Calculated properties

ZnEt2 adsorbed on Pt(111), with a quarter layer of O in fcc hollows (2×2), adsorbed without dissociation, 0.94/nm² by r2SCAN+rVV10 (remark: at best metastable, as a reacted form is lower in r2SCAN+rVV10) => shortest bond length between an Zn atom of the adsorbate and an O atom of the surface 2.24 Å, shortest bond length between an H atom of the adsorbate and an Pt atom of the surface 1.90 Å, largest Δd(Zn-C) on adsorption 0.067 Å, largest Δd(C-H) on adsorption 0.048 Å, largest-magnitude change in C-C bond length on adsorption (signed) -0.023 Å